Calculated properties

scheelite-type scandium vanadate (space group I4_1/a, #88), Mg_V / r2SCAN, against HSE06's band edges / donor CTL below the CB minimum 3.08 eV / defect acceptor level above the valence band edge 1.30 eV / deepest defect level measured from the nearest band edge 1.79 eV
Al2CS (space group I-42d), Na on Al's site / r2SCAN, against HSE06's band edges / donor CTL below the CB minimum 2.22 eV / defect acceptor level above the valence band edge 1.89 eV / deepest defect level measured from the nearest band edge 0.63 eV / defect PL peak position 1.61 eV / classical capture barrier 2.26 eV
cubic boron nitride, Pd_B / r2SCAN, against HSE06's band edges / donor CTL below the CB minimum 4.14 eV / defect acceptor level above the valence band edge 3.58 eV / deepest defect level measured from the nearest band edge 2.21 eV
Ba3Sc4O9 (space group R-3m), interstitial Ag / r2SCAN, against HSE06's band edges / donor CTL below the CB minimum 1.21 eV / deepest defect level measured from the nearest band edge 1.21 eV / defect acceptor level above the valence band edge 3.74 eV